Simulation summary

Q: What does HSE06 give for AgCuAl2S4 [I-42m]?
A: The heat of formation is -0.90 eV per atom.

Task: estimate the r2SCAN result for PtNbHfS6 [P3m1].
Answer: calculated VBM–CBM gap 0.00 eV

Experiment gives unstrained ZnO (P63mc) a band gap of 3.3 eV (298 K).
Q: What does r2SCAN-L give for zincite (zinc oxide) (+3% shear strain between [0001] and [11-20])?
A: The calculated VBM–CBM gap is 0.89 eV.

Task: estimate the r2SCAN result for Lu2Zr2Ag [I4/mmm].
Answer: cell volume per atom 23.7 Å³ per atom

Q: What does rVV10 give for Ga2Mg2S2Se3 [P-3m1]?
A: The lowest zone-center optical phonon frequency (negative if imaginary) is 31.68 cm^-1.

Q: What does vdW-DF3-opt2 give for Au2Cs3Br [Immm] (at 1 GPa)?
A: The cell volume per atom is 43.1 Å³ per atom.

Q: What does PBEsol give for PtRh3 [I4/mmm]?
A: The phonon-limited basal-plane resistivity at 300 K is 5.486 μΩ·cm, the e-ph resistivity at 300 K (I ∥ c) is 6.137 μΩ·cm, the electron-phonon coupling constant λ is 0.374 and the electronic mean free path at T = 300 K is 7.106 nm.

Task: estimate the RPA@r2SCAN result for ordered Al0.5Ga0.5N [Cmmm].
Answer: enthalpy of mixing ΔH_mix from the P42/mnm end members GaN and AlN 7.074 meV per atom

Q: What does MACE-MPA-0 (machine-learned potential) give for Sn4Co [Ccce] (on the lattice of AuSn4) (remark: without LO-TO splitting)?
A: The top zone-centre optical mode is 141 cm^-1.

Q: What does HISS+SOC give for Pt2LaGe2 [I4/mmm]?
A: The density of states within about 0.2 eV of the Fermi energy is 0.438 states/eV per atom.

Task: estimate the r2SCAN+D4 result for NaK3Cs2H4Br2 [Amm2].
Answer: cell volume per atom 32.2 Å³ per atom

Task: estimate the SevenNet-0 (machine-learned potential) result for Zr2N2Te [P63/mmc] (at 15 GPa).
Answer: lowest zone-center optical phonon frequency (negative if imaginary) 71.58 cm^-1

Q: What does r2SCAN+SOC give for diyttrium carbide electride?
A: The density of states within about 0.2 eV of the Fermi energy is 0.774 states/eV per atom and the mean magnitude of the group velocity on the Fermi surface is 2.349 10⁵ m/s.

Task: estimate the PBEsol result for Sc4OSe3 [Cmmm] (on the lattice of Sc4CSe3) (remark: doubtful).
Answer: electron-phonon coupling constant λ 0.342 and electronic mean free path at T = 300 K 3.530 nm

Task: estimate the PBEsol result for SnPbSi2O8 [Cmmm] (remark: doubtful).
Answer: orientationally averaged electronic relative permittivity ε_r,∞ 4.970 and direction-averaged n(0) 2.229

Q: What does HISS give for SnZn2Cd3 [P4/mmm]?
A: The density of states within about 0.4 eV of the Fermi energy is 0.292 states/eV per atom.

Task: estimate the r2SCAN+D4 result for ZnHg2Cd2S5 [R3m] (+1.5% biaxial strain in the (0001) plane).
Answer: ΔE vs. the undeformed cell 3.206 meV per atom and ⟨σ_∥⟩ (tension positive) 1.412 GPa

Q: What does PET-OMAD-S (machine-learned potential) give for W3Mo3Nb4Ta2 [I4/mmm]?
A: The polycrystalline shear wave velocity is 2.101 km s⁻¹ and the Debye temperature Θ_D from the average sound velocity is 277.6 K.

Task: estimate the HSE06 result for Cd2Ga2O5 [R3m].
Answer: calculated VBM–CBM gap 1.47 eV

Task: estimate the r2SCAN result for GaAgCl3Br [P1] (-1% uniaxial strain along [100]) (remark: without LO-TO splitting).
Answer: top zone-centre optical mode 360 cm^-1

Q: What does r2SCAN give for Na3HF2 [Immm] (-1.6% uniaxial strain along [001])?
A: The cell parameter a is 3.306 Å, the b is 4.653 Å, the lattice parameter c is 9.711 Å, the calculated density is 2.400 g cm⁻³, the average distance from each atom to its closest neighbor is 2.299 Å and the shortest bond length from H to its first coordination sphere is 2.326 Å.

Q: What does BEEF-vdW give for Al6AsP2Sb3 [C2/m]?
A: The cell volume per atom is 20.4 Å³ per atom.

Task: estimate the revTPSS result for CsCl-type AlIr.
Answer: density of states within about 0.2 eV of the Fermi energy 0.246 states/eV per atom and mean magnitude of the group velocity on the Fermi surface 3.831 10⁵ m/s

Task: estimate the HSE06 result for GaAlAsSb [Cc].
Answer: heat of formation -0.39 eV per atom